First-principles data

Q: What does DFT-r2SCAN give for O vacancy with added S near the amorphous Al$_2$O$_3$/amorphous InGaZnO$_4$ interface (0.2 Å into the a-InGaZnO$_4$ from interface 1) (remark: one site in one model; a lower structure may be missing; the passivant doesn't stay bonded at the defect; includes a wider rearrangement of the stack; an unsure charge correction; its depth differs with its charge; not checked against measurements)?
A: The ΔE$_{pass}$ vs. orthorhombic S$_8$ (exothermic < 0), E$_F$ at midgap of a-InGaZnO$_4$ is -1.16 eV and the passivation reaction energy (negative if exothermic) from H$_2$S, releasing H$_2$, Fermi level at mid-gap of amorphous InGaZnO$_4$ is -0.88 eV.

Task: estimate the DFT-HSE06 result for a regular C-C bond with an additional S near the polar 4H-SiC/SiO$_2$ interface (model 4) (1.1 Å from the SiO$_2$/4H-SiC(0001) Si-face interface (interface 1), on the 4H-SiC side) (remark: one site in one model; the defect moves or rebonds away from this site; not checked against measurements).
Answer: passivation reaction energy (negative if exothermic) exchanging atoms with orthorhombic S8 (Fermi level at mid-gap of 4H-SiC) 1.42 eV and passivation reaction energy (negative if exothermic) from H2S, releasing H2 (Fermi level at mid-gap of 4H-SiC) 1.85 eV